First-principles data

Task: estimate the DFT-LDA result for a freestanding sheet of TiSnPtSe6 (space group P312, #149) (thickness of 2 layers).
Answer: VBM depth below vacuum 5.87 eV

Q: What does DFT-LDA give for the (001) face of Y2NiSi2 (space group C2/m, #12) (8.8 Å slab)?
A: The WF is 2.87 eV.

Q: What does HSEsol+SOC give for YRuAl11 (space group P-1, #2)?
A: The electronic density of states near the Fermi level (within about 0.4 eV) is 0.345 states/eV per atom.

Task: estimate the SevenNet-l3i5 (machine-learned potential) result for Ti2WMn3 (space group P4/mmm, #123).
Answer: Hill shear modulus 60.97 GPa, polycrystalline Young's modulus (Hill) 169.3 GPa, second-order elastic constant C11 296.1 GPa, second-order elastic constant C12 239.9 GPa, second-order elastic constant C13 208.5 GPa and second-order elastic constant C33 374.5 GPa

Q: What does HSE06 hybrid DFT give for MgSiO3 post-perovskite (space group Cmcm)?
A: The computed widest DOS gap near the Fermi level EF is 7.029 eV and the computed electronic gap between occupied and empty levels is 7.029 eV.
Experiment gives MgSiO3 (enstatite, Pbca) a band gap of 8.8 eV (300 K, normal-incidence specular reflectance).

Q: What does r2SCAN+SOC give for Ti4CoPt3Si4 (space group Pm, #6)?
A: The electronic density of states near the Fermi level (within about 0.4 eV) is 0.535 states/eV per atom.

Q: What does r2SCAN meta-GGA give for Ni6Cu3Sn2Sb (space group P-3m1, #164)?
A: The E_form is -0.09 eV per atom.

Task: estimate the GGA-PBEsol result for neutral Sb on the P site (Sb_P) in In5GaP4Sb2 (space group C222, #21) (24-atom host supercell, chemical potentials taken from the elemental phases) (remark: doubtful: it relaxed to a cell whose proportions differ from the given one's by over 8%).
Answer: formation energy E_f 0.45 eV

Task: estimate the r2SCAN meta-GGA result for substitutional Pt (Pt_Ag) in fcc Ag (doped with 6.25% platinum).
Answer: electronic density of states near the Fermi level (within about 0.4 eV) 0.266 states/eV per atom

Q: What does r2SCAN meta-GGA give for NbSnPt2S8 (space group C2/m)?
A: The electronic density of states near the Fermi level (within about 0.4 eV) is 0.196 states/eV per atom.

Q: What does r2SCAN meta-GGA give for the (100) face of EuFCl (space group P4/nmm, #129) (6.0 Å slab)?
A: The net magnetization is 2.33 μ_B/atom.

Task: estimate the LDA (VWN) result for Ti2CoCu (space group Fm-3m, #225).
Answer: electronic density of states near the Fermi level (within about 0.4 eV) 1.218 states/eV per atom